First-principles data

[r2SCAN] heavily gallium-doped 4H-SiC (P6_3mc) with 1.56% carbon-site substitution (7.6×10²⁰ cm⁻³), r2SCAN cell dimensions of the dopant-free crystal, periodic neutral dopants, h site 4-fold coordinated by Si, local point group 3m, spin-orbit effects excluded (remark: not checked against measurements; another form is close in energy, and other methods may prefer it): band velocity relative to the undoped band's (corrected for the array's band folding, valence band, at the level that one hole per dopant would reach) = 0.93, retained spectral weight of the unfolded valence band at the energy corresponding to one hole per dopant = 78 %, share of the band on Ga (valence band, at the level that one hole per dopant would reach) = 0.7 %, share of the band on the replaced atom before doping (valence band, at the level that one hole per dopant would reach) = 1.2 %
[r2SCAN] O-site-doped ZnO (P63mc, [S]/([S]+[O]) = 2.78%, N_S = 1.2×10²¹ cm⁻³), periodic dopants in the neutral charge state, lattice vectors of the r2SCAN-relaxed undoped host, spin-orbit effects omitted (remark: not checked against measurements): folding-corrected conduction band slope dE/dk relative to the undoped band's, at the energy one electron per dopant would fill up to = 1, spectral weight retained by the unfolded CB at the energy that one electron per dopant would fill it to = 97 %, S contribution to the conduction band at the energy reached by filling it with one electron per dopant = 1.7 %, replaced-atom character of the undoped conduction band at the energy corresponding to a filling of one electron per dopant = 1.6 %
[TASK on r2SCAN geometries] β-Ga2O3 (C2/m) with substitutional La_Ga at a concentration of 3.2×10²¹ cm⁻³ (8.33% of Ga sites), neutral dopants periodically arranged on sites with 6-fold oxygen coordination, undoped lattice constants from r2SCAN, SOC omitted (remark: not checked against measurements): folding-corrected conduction band slope dE/dk relative to the undoped band's, at the energy one electron per dopant would fill up to = 0.99, spectral weight retained by the unfolded CB at the energy that one electron per dopant would fill it to = 80 %, La contribution to the conduction band at the energy reached by filling it with one electron per dopant = 2.1 %, replaced-atom character of the undoped conduction band at the energy corresponding to a filling of one electron per dopant = 4.1 %
[TASK on r2SCAN geometries] Ia-3 phase of In2O3 with gallium incorporated at 1.56% of its indium sites (4.8×10²⁰ dopants per cm³), charge-neutral periodic doping, site bonded to 6 oxygen atoms, cell fixed to the undoped r2SCAN lattice, dopant site symmetry -3, no spin-orbit interaction (remark: not checked against measurements; another form is close in energy, and other methods may prefer it): folding-corrected conduction band slope dE/dk relative to the undoped band's, at the energy one electron per dopant would fill up to = 1, spectral weight retained by the unfolded CB at the energy that one electron per dopant would fill it to = 100 %, Ga contribution to the conduction band at the energy reached by filling it with one electron per dopant = 0.7 %, replaced-atom character of the undoped conduction band at the energy corresponding to a filling of one electron per dopant = 0.9 %
[HSE06 on r2SCAN geometries] β-Ga2O3 (C2/m) with substitutional In_Ga at a concentration of 1.6×10²¹ cm⁻³ (4.17% of Ga sites), neutral dopants periodically arranged on Cs sites with 6-fold oxygen coordination, undoped lattice constants from r2SCAN, SOC omitted (remark: not checked against measurements): folding-corrected conduction band slope dE/dk relative to the undoped band's, at the energy one electron per dopant would fill up to = 1, spectral weight retained by the unfolded CB at the energy that one electron per dopant would fill it to = 99 %, In contribution to the conduction band at the energy reached by filling it with one electron per dopant = 2.9 %, replaced-atom character of the undoped conduction band at the energy corresponding to a filling of one electron per dopant = 2.1 %
[r2SCAN] InAs (F-43m) with Cd on 6.25% of the In sites (1.1×10²¹ cm⁻³), periodic array of neutral dopants, at the undoped r2SCAN+rVV10 lattice, no spin-orbit coupling (remark: not checked against measurements): ratio of doped to pristine band group velocity at the Fermi level, with supercell folding corrected for = 0.99, Bloch character of the unfolded band at the Fermi energy = 87 %, Cd band character at EF = 4.3 %, percentage contribution of the replaced atom to the undoped band at the Fermi level = 1.7 %
[TASK on r2SCAN geometries] 3C-SiC (F-43m) with Sn on 0.926% of the Si sites (4.5×10²⁰ cm⁻³), periodic array of neutral dopants, at the undoped r2SCAN lattice, no spin-orbit coupling (remark: not checked against measurements): folding-corrected conduction band slope dE/dk relative to the undoped band's, at the energy one electron per dopant would fill up to = 1, spectral weight retained by the unfolded CB at the energy that one electron per dopant would fill it to = 99 %, Sn contribution to the conduction band at the energy reached by filling it with one electron per dopant = 1.1 %, replaced-atom character of the undoped conduction band at the energy corresponding to a filling of one electron per dopant = 0.6 %
[HSE06 on r2SCAN geometries] F-43m 3C-SiC with Sn impurities filling 6.25% of the C sites (N_Sn = 3.0×10²¹ cm⁻³), periodic dopants in the neutral charge state, lattice vectors of the r2SCAN-relaxed undoped host, spin-orbit effects omitted (remark: not checked against measurements): folding-corrected conduction band slope dE/dk relative to the undoped band's, at the energy one electron per dopant would fill up to = 1.01, spectral weight retained by the unfolded CB at the energy that one electron per dopant would fill it to = 79 %, Sn contribution to the conduction band at the energy reached by filling it with one electron per dopant = 8.8 %, replaced-atom character of the undoped conduction band at the energy corresponding to a filling of one electron per dopant = 1.5 %
[TASK on r2SCAN geometries] Si-doped GaAs (F-43m, 6.25% of Ga sites substituted, 1.4×10²¹ cm⁻³), periodic dopants in the neutral charge state, lattice vectors of the r2SCAN-relaxed undoped host, spin-orbit effects omitted (remark: not checked against measurements): ratio of doped to pristine band group velocity at the Fermi level, with supercell folding corrected for = 1, Bloch character of the unfolded band at the Fermi energy = 91 %, Si band character at EF = 6.9 %, percentage contribution of the replaced atom to the undoped band at the Fermi level = 3.9 %
[HSE06 on r2SCAN geometries] InAs (F-43m) with Zn on 3.12% of the In sites (5.6×10²⁰ cm⁻³), periodic array of neutral dopants, at the undoped r2SCAN+rVV10 lattice, no spin-orbit coupling (remark: not checked against measurements): ratio of doped to pristine band group velocity at the Fermi level, with supercell folding corrected for = 1, Bloch character of the unfolded band at the Fermi energy = 99 %, Zn band character at EF = 1.2 %, percentage contribution of the replaced atom to the undoped band at the Fermi level = 0.8 %
[HSE06 on r2SCAN geometries] 4H-SiC (P63mc) with P on 2.78% of the Si sites (1.3×10²¹ cm⁻³), periodic array of neutral dopants, site beside 4 C (quasi-cubic), at the undoped r2SCAN lattice, site symmetry 3m, no spin-orbit coupling (remark: not checked against measurements; another form is close in energy, and other methods may prefer it): ratio of doped to pristine band group velocity at the Fermi level, with supercell folding corrected for = 0.98, Bloch character of the unfolded band at the Fermi energy = 96 %, P band character at EF = 4.9 %, percentage contribution of the replaced atom to the undoped band at the Fermi level = 1.9 %
[HSE06 on r2SCAN geometries] Si-doped InP (F-43m, 7.3×10²⁰ cm⁻³, 3.7% of P sites substituted), neutral dopants in a periodic supercell, lattice constants fixed at the undoped r2SCAN+rVV10 values, without SOC (remark: not checked against measurements): ratio of doped to pristine band group velocity at the Fermi level, with supercell folding corrected for = 0.99, Bloch character of the unfolded band at the Fermi energy = 73 %, Si band character at EF = 10 %, percentage contribution of the replaced atom to the undoped band at the Fermi level = 2.7 %
[TASK on r2SCAN geometries] SiGe (F-43m) with Bi on 1.56% of the Ge sites (3.7×10²⁰ cm⁻³), ordered alloy, periodic array of neutral dopants, at the undoped r2SCAN lattice, no spin-orbit coupling (remark: not checked against measurements; the mass is rough, as the band is strongly mixed): ratio of doped to pristine band group velocity at the Fermi level, with supercell folding corrected for = 1.03
[TASK on r2SCAN geometries] C-doped SiGe (F-43m, 7.3×10²⁰ cm⁻³, 3.12% of Ge sites substituted), ordered alloy, neutral dopants in a periodic supercell, undoped r2SCAN lattice parameters, without SOC (remark: not checked against measurements): folding-corrected conduction band slope dE/dk relative to the undoped band's, at the energy one electron per dopant would fill up to = 0.94, spectral weight retained by the unfolded CB at the energy that one electron per dopant would fill it to = 76 %, C contribution to the conduction band at the energy reached by filling it with one electron per dopant = 2.6 %, replaced-atom character of the undoped conduction band at the energy corresponding to a filling of one electron per dopant = 1.6 %
[TASK on r2SCAN+rVV10 geometries] 2H-MoS2 (space group P63/mmc) doped with 2.3×10²¹ cm⁻³ niobium occupying 12.5% of the molybdenum sites, layered bulk, periodic dopants (q = 0), undoped r2SCAN+rVV10 cell, w/o SOC (remark: not checked against measurements; the band is ill-defined at some k-points): ratio of doped to pristine band group velocity at the Fermi level, with supercell folding corrected for = 1.04, Bloch character of the unfolded band at the Fermi energy = 80 %, Nb band character at EF = 3.7 %, percentage contribution of the replaced atom to the undoped band at the Fermi level = 8.0 %
[TASK on r2SCAN geometries] P-4m2 phase of Si3Ge with carbon substituted for 2.08% of its silicon atoms (7.5×10²⁰ dopants per cm³), ordered alloy, periodic array of neutral dopants, site beside 4 Si, at the undoped r2SCAN lattice, site symmetry -42m, no spin-orbit coupling (remark: not checked against measurements; another form is close in energy, and other methods may prefer it): folding-corrected conduction band slope dE/dk relative to the undoped band's, at the energy one electron per dopant would fill up to = 0.95, spectral weight retained by the unfolded CB at the energy that one electron per dopant would fill it to = 93 %, C contribution to the conduction band at the energy reached by filling it with one electron per dopant = 1.8 %, replaced-atom character of the undoped conduction band at the energy corresponding to a filling of one electron per dopant = 1.6 %
[HSE06 on r2SCAN geometries] N-site-doped GaN (P63mc, [Ge]/([Ge]+[N]) = 6.25%, N_Ge = 2.7×10²¹ cm⁻³), periodic dopants in the neutral charge state, lattice vectors of the r2SCAN-relaxed undoped host, spin-orbit effects omitted (remark: not checked against measurements): band velocity relative to the undoped band's (corrected for the array's band folding, valence band, at the level that one hole per dopant would reach) = 0.96, retained spectral weight of the unfolded valence band at the energy corresponding to one hole per dopant = 56 %, share of the band on Ge (valence band, at the level that one hole per dopant would reach) = 0.2 %, share of the band on the replaced atom before doping (valence band, at the level that one hole per dopant would reach) = 4.8 %
[TASK on r2SCAN geometries] Se-doped GaAs (F-43m, 6.9×10²⁰ cm⁻³, 3.12% of As sites substituted), periodic dopants in the neutral charge state, lattice vectors of the r2SCAN-relaxed undoped host, spin-orbit effects omitted (remark: not checked against measurements): ratio of doped to pristine band group velocity at the Fermi level, with supercell folding corrected for = 0.97, Bloch character of the unfolded band at the Fermi energy = 87 %, Se band character at EF = 3.7 %, percentage contribution of the replaced atom to the undoped band at the Fermi level = 1.2 %
[LAK on r2SCAN geometries] InP (F-43m) with Cd on 3.7% of the In sites (7.3×10²⁰ cm⁻³), periodic array of neutral dopants, at the undoped r2SCAN+rVV10 lattice, no spin-orbit coupling (remark: not checked against measurements): ratio of doped to pristine band group velocity at the Fermi level, with supercell folding corrected for = 0.98, Bloch character of the unfolded band at the Fermi energy = 90 %, Cd band character at EF = 3.8 %, percentage contribution of the replaced atom to the undoped band at the Fermi level = 1.0 %
[LAK on r2SCAN geometries] Ge:B (Fd-3m, [B] = 2.0×10²⁰ cm⁻³, 0.463% of Ge sites), periodically repeated neutral dopants, lattice constants fixed at the undoped r2SCAN values, no SOC, L-point conduction band edge (remark: not checked against measurements): ratio of doped to pristine band group velocity at the Fermi level, with supercell folding corrected for = 0.99, Bloch character of the unfolded band at the Fermi energy = 99 %, B band character at EF = 0.5 %, percentage contribution of the replaced atom to the undoped band at the Fermi level = 0.5 %
[LAK on r2SCAN geometries] Pb-doped SiGe (F-43m, 7.3×10²⁰ cm⁻³, 3.12% of Si sites substituted), ordered alloy, neutral dopants in a periodic supercell, undoped r2SCAN lattice parameters, without SOC (remark: not checked against measurements): folding-corrected conduction band slope dE/dk relative to the undoped band's, at the energy one electron per dopant would fill up to = 1, spectral weight retained by the unfolded CB at the energy that one electron per dopant would fill it to = 92 %, Pb contribution to the conduction band at the energy reached by filling it with one electron per dopant = 2.2 %, replaced-atom character of the undoped conduction band at the energy corresponding to a filling of one electron per dopant = 1.5 %
[r2SCAN] Ge:Sn (Fd-3m, [Sn] = 6.8×10²⁰ cm⁻³, 1.56% of Ge sites), periodically repeated neutral dopants, lattice constants fixed at the undoped r2SCAN values, no SOC, L-point conduction band edge (remark: not checked against measurements): folding-corrected conduction band slope dE/dk relative to the undoped band's, at the energy one electron per dopant would fill up to = 1, spectral weight retained by the unfolded CB at the energy that one electron per dopant would fill it to = 98 %, Sn contribution to the conduction band at the energy reached by filling it with one electron per dopant = 0.8 %, replaced-atom character of the undoped conduction band at the energy corresponding to a filling of one electron per dopant = 1.6 %
[HSE06 on r2SCAN geometries] Ga-doped SiGe (F-43m, 6.25% of Si sites substituted, 1.5×10²¹ cm⁻³), ordered alloy, neutral dopants in a periodic supercell, undoped r2SCAN lattice parameters, without SOC (remark: not checked against measurements): ratio of doped to pristine band group velocity at the Fermi level, with supercell folding corrected for = 1.02, Bloch character of the unfolded band at the Fermi energy = 83 %, Ga band character at EF = 7.4 %, percentage contribution of the replaced atom to the undoped band at the Fermi level = 2.5 %
[TASK on r2SCAN geometries] InGaZnO4:Si (R3m, 25% substitution on the Ga site, [Si] = 3.1×10²¹ cm⁻³), crystal with separate Ga and Zn layers, neutral dopants in a periodic supercell, undoped r2SCAN lattice parameters, without SOC (remark: not checked against measurements): ratio of doped to pristine band group velocity at the Fermi level, with supercell folding corrected for = 0.94, Bloch character of the unfolded band at the Fermi energy = 89 %, Si band character at EF = 2.8 %, percentage contribution of the replaced atom to the undoped band at the Fermi level = 4.8 %
[r2SCAN] F-43m 3C-SiC with Te impurities filling 3.7% of the Si sites (N_Te = 1.8×10²¹ cm⁻³), neutral impurities periodically arranged on sites of -43m symmetry, undoped crystal's r2SCAN cell dimensions, no spin-orbit interaction (remark: not checked against measurements; another form is close in energy, and other methods may prefer it): ratio of doped to pristine band group velocity at the Fermi level, with supercell folding corrected for = 0.92, Bloch character of the unfolded band at the Fermi energy = 90 %, Te band character at EF = 20 %, percentage contribution of the replaced atom to the undoped band at the Fermi level = 2.5 %
[r2SCAN] O-doped InAs (F-43m, 2.8×10²⁰ cm⁻³, 1.56% of As sites substituted), neutral dopants in a periodic supercell, lattice constants fixed at the undoped r2SCAN+rVV10 values, without SOC (remark: not checked against measurements; its carriers are neither clearly free nor bound): folding-corrected conduction band slope dE/dk relative to the undoped band's, at the energy one electron per dopant would fill up to = 0.72, spectral weight retained by the unfolded CB at the energy that one electron per dopant would fill it to = 79 %, O contribution to the conduction band at the energy reached by filling it with one electron per dopant = 1.2 %, replaced-atom character of the undoped conduction band at the energy corresponding to a filling of one electron per dopant = 0.6 %
[HSE06 on r2SCAN geometries] ZnO (P63mc) with Ge on 6.25% of the Zn sites (2.6×10²¹ cm⁻³), periodic array of neutral dopants, at the undoped r2SCAN lattice, no spin-orbit coupling (remark: not checked against measurements): folding-corrected conduction band slope dE/dk relative to the undoped band's, at the energy one electron per dopant would fill up to = 0.85, spectral weight retained by the unfolded CB at the energy that one electron per dopant would fill it to = 63 %, Ge contribution to the conduction band at the energy reached by filling it with one electron per dopant = 9.1 %, replaced-atom character of the undoped conduction band at the energy corresponding to a filling of one electron per dopant = 2.7 %
[LAK on r2SCAN geometries] B-doped SiGe (F-43m, 7.3×10²⁰ cm⁻³, 3.12% of Si sites substituted), ordered alloy, neutral dopants in a periodic supercell, undoped r2SCAN lattice parameters, without SOC (remark: not checked against measurements): ratio of doped to pristine band group velocity at the Fermi level, with supercell folding corrected for = 1, Bloch character of the unfolded band at the Fermi energy = 99 %, B band character at EF = 1.8 %, percentage contribution of the replaced atom to the undoped band at the Fermi level = 1.3 %
[r2SCAN] 3C-SiC (F-43m) with As on 3.7% of the C sites (1.8×10²¹ cm⁻³), periodic array of neutral dopants, at the undoped r2SCAN lattice, no spin-orbit coupling (remark: not checked against measurements): ratio of doped to pristine band group velocity at the Fermi level, with supercell folding corrected for = 1, Bloch character of the unfolded band at the Fermi energy = 91 %, As band character at EF = 3.1 %, percentage contribution of the replaced atom to the undoped band at the Fermi level = 1.1 %
[LAK on r2SCAN geometries] GaAs (F-43m) with S on 3.12% of the As sites (6.9×10²⁰ cm⁻³), periodic array of neutral dopants, at the undoped r2SCAN lattice, no spin-orbit coupling (remark: not checked against measurements): ratio of doped to pristine band group velocity at the Fermi level, with supercell folding corrected for = 0.93, Bloch character of the unfolded band at the Fermi energy = 70 %, S band character at EF = 5.8 %, percentage contribution of the replaced atom to the undoped band at the Fermi level = 1.2 %
[r2SCAN on r2SCAN+rVV10 geometries] 2H-MoSe2 (space group P63/mmc) doped with 2.0×10²¹ cm⁻³ niobium occupying 12.5% of the molybdenum sites, layered bulk, periodic dopants (q = 0), undoped r2SCAN+rVV10 cell, w/o SOC (remark: not checked against measurements): ratio of doped to pristine band group velocity at the Fermi level, with supercell folding corrected for = 1.05, Bloch character of the unfolded band at the Fermi energy = 90 %, Nb band character at EF = 7.2 %, percentage contribution of the replaced atom to the undoped band at the Fermi level = 9.3 %
[TASK on r2SCAN geometries] Si-doped SnO2 (P42/mnm, 4.17% of Sn sites substituted, 1.1×10²¹ cm⁻³), periodic dopants in the neutral charge state, lattice vectors of the r2SCAN-relaxed undoped host, spin-orbit effects omitted (remark: not checked against measurements): folding-corrected conduction band slope dE/dk relative to the undoped band's, at the energy one electron per dopant would fill up to = 0.99, spectral weight retained by the unfolded CB at the energy that one electron per dopant would fill it to = 98 %, Si contribution to the conduction band at the energy reached by filling it with one electron per dopant = 0.8 %, replaced-atom character of the undoped conduction band at the energy corresponding to a filling of one electron per dopant = 2.3 %